DFT results

r2SCAN+rVV10 with HSE06 band edges run on AlGa3N4(010) [wurtzite (11-20)] on ε-GaSe(0001) finished: valence-band offset (AlGa3N4 minus GaSe) = -0.86 eV, conduction-band offset (AlGa3N4 minus GaSe) = 1.09 eV
r2SCAN+rVV10 with dielectric-dependent hybrid r2SCAN band edges run on Ge(110) on GaAs(110) finished: valence-band offset (Ge minus GaAs) = 0.63 eV; vs expt.: the interface of GaAs with Ge: valence band offset 0.51 eV (Ge's edge is the higher, (001) face)